DFT results

Within HSE06@PBE, a sheet of Al1 As2 B1 is found to have an E_vac − E_VBM of 5.4 eV. Within PBE, a sheet of S2 W1 (+1% uniaxial strain in its plane, at right angles to a shortest lattice vector) is found to have an E_vac − E_VBM of 5.7 eV. Within LDA, a sheet of Ga1 Se1 is found to have an E_vac − E_VBM of 5.7 eV. Within LDA, a sheet of Ga6 S1 Se2 Te3 (remark: doubtful) is found to have an E_vac − E_VBM of 5.7 eV. Within RPBE+D3+SOC, a sheet of S1 Se1 Sn1 (+3% biaxial strain in its plane) (remark: doubtful) is found to have an E_vac − E_VBM of 6.4 eV. A sheet of ordered Hf₀.₆Zr₀.₄S₂ (+1.5% uniaxial strain along a shortest lattice vector, other dimensions held) was studied in RPBE, where its E_vac − E_VBM equals 6.4 eV. A sheet of SnGeO2 was studied in LDA (remark: doubtful: it relaxed to a cell whose proportions differ from the given one's by over 8%), where its E_vac − E_VBM equals 5.5 eV. A sheet of Ge2TeSe was studied in HSE06@PBE (remark: doubtful), where its E_vac − E_VBM equals 4.5 eV. A sheet of In1 S1 was studied in PBEsol+D3(BJ)+SOC, where its E_vac − E_VBM equals 5.8 eV. Within rev-vdW-DF2, a sheet of Ge2 Se1 Sn2 Te3 (remark: doubtful) is found to have an E_vac − E_VBM of 4.1 eV. Within r2SCAN, a sheet of ordered AlSe₀.₅S₀.₅ (-2% biaxial strain in its plane) is found to have an E_vac − E_VBM of 6.3 eV. A sheet of C2 Sb1 V1 (-1.2% biaxial strain in its plane) was studied in PBEsol (remark: doubtful), where its E_vac − E_VBM equals 6.0 eV. Within HSE06, a sheet of Br1 Cl3 N4 Sn4 (remark: doubtful) is found to have an E_vac − E_VBM of 7.2 eV. A sheet of WMoS2Se2 was studied in PBEsol, where its E_vac − E_VBM equals 5.5 eV. Within PBEsol, a sheet of Mo1 O8 V2 (+1% uniaxial strain along a shortest lattice vector, other dimensions held) (remark: doubtful) is found to have an E_vac − E_VBM of 8.2 eV. Within r2SCAN, a sheet of ordered SnSe₀.₅S₁.₅ (+3% biaxial strain in its plane) is found to have an E_vac − E_VBM of 7.0 eV.